formula  system  functional  remark  result
N on O's site near the interface of amorphous Al2O3 on amorphous InGaZn4O7  6.4 Å into the amorphous InGaZn4O7 from interface 1, at a site bonded to 1 Ga + 1 In + 2 Zn  TASK  one site in one model; the glass itself may hold the carrier; includes a wider rearrangement of the stack; the same calculation in HSE06 missed its lab check  (+2/+1) charge transition level above the a-InGaZn4O7 VBM 0.59 eV; (+1/-1) charge transition level above the a-InGaZn4O7 VBM 0.44 eV
Ge(100)-(2×1), with one OH and one H on each dimer, and every OH on the same side of the row  Ti atom (in C6H18N3Ti; bonded to 3 N, and to O of the surface) of the adsorbed product of the step O-H* + Ti(NMe2)4 → O-Ti(NMe2)3* + HNMe2, coverage 0.78 per nm²  r2SCAN on r2SCAN+rVV10 geometries  the product may have lower forms  Bader atomic charge q(Ti) in the electronic ground state 2.08 e
gaseous SbH2F  name: fluorodihydridoantimony  binary-encounter-Bethe (BEB) theory on G0W0 levels//ωB97X-D3(BJ)  not checked against measurements  electron-impact ionization rate constant (Maxwellian EEDF, Te = 2 eV) 1.5e-16 m³/s; electron-impact ionization rate constant (Maxwellian EEDF, Te = 3 eV) 1.3e-15 m³/s; electron-impact ionization rate constant (Maxwellian EEDF, Te = 5 eV) 8.4e-15 m³/s; electron-impact ionization rate constant (Maxwellian EEDF, Te = 10 eV) 4.3e-14 m³/s
H abstraction from SiH4* forming SiH3* and H* on Ir(211) functionalized with 1.6 acac per nm²  1.82 nm² cell, acac: acetylacetonate  harmonic transition-state theory on RPBE//rev-vdW-DF2  the layer has a lower arrangement that the search missed; counts from the reactant's rearranged layer; the search may have missed a lower arrangement of the layer; the saddle is mainly another motion than the bond's breaking; further bonds break past the saddle  log10(reaction probability per collision from the gas) at 300 °C, site blocking by the layer ignored -14.0
adlayer of atomic Al on Al/Cu-terminated θ-CuAl2(101)  surface cell area 1.41 nm²  RPBE//rev-vdW-DF2  not checked against measurements  mean energy of formation per adsorbate from Al(s) at 0.7 per nm² 0.04 eV; mean energy of formation per adsorbate from Al(s) at 2.1 per nm² -0.05 eV; mean energy of formation per adsorbate from Al(s) at 4.3 per nm² -0.06 eV; mean energy of formation per adsorbate from Al(s) at 12.8 per nm² -0.05 eV; mean energy of formation per adsorbate from Al(s) at 14.9 per nm² -0.01 eV
borophosphosilicate glass (BPSG) with 3 B and 2 P atoms per 14 Si atoms (Si28B6P4O75 cell)  reaction Si-O + H2S → Si-SH + H-O of one molecule with one Si-O bond, local geometry of one 1.66 Å bond selected for an energetically low transition state: target Si linked to 4 O, outgoing O to 1 P and 1 Si at 123° relative to the reacting bond  PBE0-D3(BJ) on r2SCAN+rVV10 geometries  barely checked against measurements; the glass is a bond-switching model; other bonds change too; probably about 0.2 eV too low, to judge by coupled cluster on molecules  transition-state energy above the molecule's lowest state beside the bond 1.25 eV
Ge-H cleavage, GeH2(GeH3)-H cluster for Ge, water assisted by H3PO4, aqueous  extra explicit H2O: 3, etchant: 1 mol/L, pathway: direct, no adduct  r2SCAN-D4/SMD//B3LYP-D4  this method missed its lab check  complexation free energy at 25 °C (reactant complex minus separated reactants) 30.5 kJ/mol; Gibbs free energy of activation for Ge–O bond formation, Ge–H bond cleavage and 2 H transfers at 25 °C relative to the separated reactants 139.6 kJ/mol; Gibbs free energy change from the separated reactants to the product complex at 25 °C 29.2 kJ/mol
gas-phase dissociation Pt(C2Me2)(CO)2 → Pt(C2Me2)(CO) + CO  C2Me2: 2-butyne  B2GP-PLYP-D3(BJ)//ωB97X-D3(BJ)  not checked against measurements  ΔE_diss(0 K) 1.37 eV
hexagonal MoSe2 (2H, P63/mmc) with 6.25% Cl occupancy of the Se site (2.0×10²¹ Cl atoms/cm³)  bulk layered material, dopants in the neutral charge state, periodically repeated, pristine-host r2SCAN+rVV10 cell, 3m point symmetry at the dopant site, without SOC  HSE06 on r2SCAN+rVV10 geometries  not checked against measurements; another form is close in energy, and other methods may prefer it; its carriers are neither clearly free nor bound  energy of the conduction-band valley at fractional position 0.25 along the K→H line relative to the conduction-band minimum, undoped host 0.171 eV; valence-band maximum minus the K valence-valley energy, undoped host 0.274 eV; change upon doping in how far the K valence valley lies below the VBM -0.036 eV
H-terminated Si(100)-(2×1) (one H per dimer atom)  etch step (*Si)2(*SiH)Si• + SF4(g) → (*Si)2(*SiH)SiF + SF3(g) (the dangling bond taking F from SF4), 1.18 nm² surface cell  HSE06-D3(BJ)//r2SCAN+rVV10 with a ωB97M-V cluster correction  r2SCAN+rVV10 missed its lab check on barriers; its electronic state is in doubt; semilocal DFT tends to lower or remove radicals' barriers  backward activation energy Ea,b (adsorbed products as reference) 1.91 eV
O interstitial close to the Si(001)/Si2N2O interface  4.4 Å from interface 1 in a-Si2N2O, bonded to 2 Si for q = 0 and to 3 Si for q = -2  HSE  one site in one model; one charge is only metastable; includes a wider rearrangement of the stack; this method missed its lab check  energy of the 0/-1 charge transition level above the valence-band maximum of silicon 2.68 eV; trap level depth Ec − Et for the 0/-1 transition, relative to Ec of silicon -1.56 eV; (0/-1) charge transition level above the a-Si2N2O VBM 4.34 eV; conduction band minimum of amorphous Si2N2O minus the (0/-1) charge transition level 0.67 eV
substitutional N on an O site with added H near the amorphous HfO2/amorphous In2O3 interface  within non-crystalline In2O3, 0.6 Å from interface no. 1  r²SCAN  one site in one model; a metastable level in HSE06; the glass itself may hold the carrier; the passivant doesn't stay bonded at the defect; its depth differs with its charge; the same calculation in HSE06 missed its lab check  (+1/0) charge transition level above the a-In2O3 VBM 0.75 eV